{"compound": "TaInS2", "space_group": "P-6m2", "system": "+2.4% uniaxial strain along [0001]", "method": "TPSS", "N(E) within ~0.2 eV of E_F [states/eV per atom]": 0.385, "mean Fermi velocity ⟨v_F⟩ [10⁵ m/s]": 5.133, "axial stress under uniaxial loading (tensile positive) [GPa]": 2.589}
{"compound": "Pd7Tl", "space_group": "I4/mmm", "method": "DFT-PBEsol", "bulk modulus B_0 [GPa]": 184}